{"formula": "hexagonal SmCd3", "sg": "P6_3/mmc", "xc": "GGA-PBEsol", "cell volume per atom [Å3/atom]": 23}
{"formula": "trigonal Sc2HfCu2P4", "sg": "P-3m1", "case": "no spin", "xc": "r2SCAN meta-GGA", "E_form [eV per atom]": -1.1}
{"formula": "tetragonal K3U4O12", "sg": "P4mm", "xc": "r2SCAN+U", "K [GPa]": 145, "shear modulus [GPa]": 64, "modulus of elasticity [GPa]": 167}
{"formula": "orthorhombic Tm3Pt4Ge4", "sg": "Immm", "xc": "GGA-PBE", "E_form [eV per atom]": -1.0}
{"formula": "BaMg4Ge2", "sg": "P42/mnm", "xc": "GGA-PBE", "magnetization M [μB per atom]": 0.0}
{"formula": "CsRbK4P2", "sg": "R-3m", "xc": "HSE06 hybrid DFT", "calculated band gap [eV]": 1.9}
{"formula": "monoclinic Ba2NiIrO6", "sg": "C2/m", "xc": "r2SCAN+U", "remark": "the magnetic order is undecided", "largest atomic magnetic moment [μB]": 1.65, "μ_0M_s [T]": 0.00, "ferromagnetic stabilization energy relative to the lowest competing magnetic order [meV per magnetic atom]": -15}
{"formula": "tetragonal RbMn2S2", "sg": "I4/mmm", "xc": "GGA-PBE", "E_form [eV per atom]": -0.8}
{"formula": "Zr2Al", "sg": "P-6m2", "xc": "r2SCAN meta-GGA", "magnetization M [μB per atom]": 0.7}
{"formula": "cubic RaTiS3", "sg": "Pm-3m", "xc": "r2SCAN+rVV10", "cell volume per atom [Å3/atom]": 23}
{"formula": "orthorhombic SrCdMn2O6", "sg": "C222_1", "xc": "r2SCAN+U", "magnetization M [μB per atom]": 0.0}
{"formula": "orthorhombic Li2SrTiSe4", "sg": "Fddd", "xc": "GGA-PBE", "magnetization M [μB per atom]": 0.0}
{"formula": "tetragonal Ti2MnCu", "sg": "P4/nmm", "xc": "PBEsol+DMFT at 600 K with a fixed double counting", "magnetic-ion contribution to the states at the poorer edge of the DMFT gap (0 if there is no gap or a wide band sets it) [%]": 0.0, "site-averaged persistent magnetic moment μ_Mn in DMFT [μB]": 0.2}
{"formula": "SrV4O9", "sg": "P4/n", "xc": "r2SCAN+U", "magnetization M [μB per atom]": 0.0}
{"formula": "cubic TlPaS3", "sg": "Pm-3m", "xc": "HSE06 hybrid DFT", "calculated minimum direct band gap [eV]": 2.19}
{"formula": "tetragonal CrB2O6", "sg": "I-42m", "xc": "r2SCAN meta-GGA", "ρ_calc [g/cc]": 2.15, "cohesive energy [eV per atom]": 5.71}
{"formula": "monoclinic NaNi3O6", "sg": "C2/m", "xc": "r2SCAN+U", "remark": "the magnetic order is undecided", "magnetization M [μB per atom]": 0.1}
{"formula": "NaInO2", "sg": "R-3m", "xc": "r2SCAN meta-GGA", "ρ_calc [g/cc]": 5.70, "decomposition energy ΔEd (compound minus competing phases) [meV/atom]": -171, "cohesive energy [eV per atom]": 4.17}
{"formula": "tetragonal BeInAlTe4", "sg": "I-4", "xc": "HSE06 hybrid DFT", "E_form [eV per atom]": -0.5}
{"formula": "orthorhombic LuOF (lutetium oxide fluoride)", "sg": "Pnma", "xc": "HSE06 hybrid DFT", "cell volume per atom [Å3/atom]": 12}
{"formula": "SnP4F2", "sg": "Pm", "xc": "optB86b-vdW", "E_form [eV per atom]": -0.9}
{"formula": "orthorhombic Lu4BiO4I", "sg": "Cmmm", "xc": "r2SCAN meta-GGA", "magnetization M [μB per atom]": 0.0}
{"formula": "triclinic Li3Fe2O5", "sg": "P-1", "xc": "r2SCAN+U", "ρ_calc [g/cc]": 4.02, "decomposition energy ΔEd (compound minus competing phases) [meV/atom]": 19}
{"formula": "monoclinic CoTi2Se4", "sg": "C2/m", "xc": "r2SCAN meta-GGA", "largest atomic magnetic moment [μB]": 1.84, "μ_0M_s [T]": 0.00, "absolute DOS spin polarization at EF [%]": 0.0, "ferromagnetic stabilization energy relative to the lowest competing magnetic order [meV per magnetic atom]": -8}
{"formula": "MnMo2N3", "sg": "P63/mcm", "xc": "r2SCAN meta-GGA", "bulk modulus B [GPa]": 276}
{"formula": "monoclinic Rb2KLuBr6", "sg": "P2_1/c", "case": "gap: HSE06", "xc": "the Bethe-Salpeter equation (on r2SCAN's bands, from HSE06's gap)", "excitation energy of the lowest bright exciton (using the HSE06 band gap) [eV]": 4.28}
{"formula": "tetragonal BaZnAsH", "sg": "P4/nmm", "xc": "r2SCAN meta-GGA", "magnetization M [μB per atom]": 0.0}
{"formula": "Li2MgMnF6", "sg": "Pc", "xc": "GGA-PBE", "ρ_calc [g/cc]": 3.12, "decomposition energy ΔEd (compound minus competing phases) [meV/atom]": 20, "cohesive energy [eV per atom]": 4.47}
{"formula": "orthorhombic PbSc2S4", "sg": "Pnma", "xc": "HSEsol", "calculated band gap [eV]": 2.3}
{"formula": "orthorhombic Sc3TcC4", "sg": "Immm", "xc": "r2SCAN meta-GGA", "bulk modulus B [GPa]": 191}
{"formula": "hexagonal KTaN2", "sg": "P6_3/mmc", "xc": "r2SCAN+rVV10", "cell volume per atom [Å3/atom]": 14}
{"formula": "MoFeCo4Ga2", "sg": "P4/mmm", "xc": "r2SCAN meta-GGA", "largest atomic magnetic moment [μB]": 3.08, "μ_0M_s [T]": 0.97, "absolute DOS spin polarization at EF [%]": 98, "ferromagnetic stabilization energy relative to the lowest competing magnetic order [meV per magnetic atom]": 10}